| Crystal | Case | Theory | Remark | Quadrupole coupling C_Q of ¹⁷O [MHz] |
|---|---|---|---|---|
| amorphous InGaZnO4 (cooled at 270 K/ps) | O atom (bonded to 3 In and 1 Zn; 3.08 Å from the defect) at an O vacancy holding one H (charge +1; as H on metal; the missing O was bonded to 1 In and 2 Zn; nearest metals Zn at 1.8 Å, In at 2.2 Å, Zn at 2.3 Å, In at 2.8 Å and Ga at 3.1 Å) | LAK on r2SCAN geometries | such values missed their lab check; a learned potential made the glass; includes a lasting rearrangement of the glass; the sign means little, as η is near 1 | -1.85 |